Computed values

crystal	symmetry	system	functional	remark	result
the gas-phase reaction CFCl3 → CFCl2 + Cl	-	-	a collision-limit estimate on ωB97M(2)//PBE0-D3(BJ)	not checked against measurements	log10 k∞ (s⁻¹), upper bound, 200 °C -16.9; log10 k∞ (s⁻¹), upper bound, 300 °C -10.8; log10 k∞ (s⁻¹), upper bound, 400 °C -6.6
amorphous indium gallium zinc oxide with an atomic ratio of In:Ga:Zn = 1:2:1	-	O atom (neighbours Ga at 1.82 Å (which has 5 O), In at 2.11 Å (6 O), In at 2.16 Å (5 O)), defect-free, melt-quenched sample 1, broadened by 1 eV, energy scale aligned to the experimental peak of ZnO	r2SCAN with half a core hole	not checked against measurements; a learned potential made the glass	O K-edge XAS peak cross-section (1st of 4 peaks) 0.78 Mb; X-ray absorption cross-section σ at the 2nd of 4 O K-edge peaks 1.05 Mb; σ_peak (O K-edge XAS, peak 3 of 4) 0.62 Mb; O K-edge NEXAFS peak height (absolute cross section, 4th of 4 peaks) 0.55 Mb
GeSi3	P-4m2	substitutional gadolinium on the germanium site, ordered alloy	DD-RSH-CAM	-	nearest-neighbour distance dNN of Gd (neighbour: Si), charge +1 2.72 Å; Gd dopant offset from the lattice site at q = +1 0.98 Å; nearest-neighbour distance dNN of Gd (neighbour: Si), charge 0 2.76 Å; Gd dopant offset from the lattice site at q = 0 0.96 Å; nearest-neighbour distance dNN of Gd (neighbour: Si), charge -1 2.77 Å; Gd dopant offset from the lattice site at q = -1 1.00 Å
H in place of one Mo atom 3.1 Å below the Si-terminated tetragonal MoSi2(112) surface	-	H sits at the side of the vacancy, whose formation is included	rev-vdW-DF2	-	H height above the topmost atoms of the clean surface -3.66 Å; off-center displacement of H 1.22 Å; shortest H–Si distance 1.55 Å; partial charge on H from Bader analysis -0.60 e; maximum host-atom displacement Δr_max 0.50 Å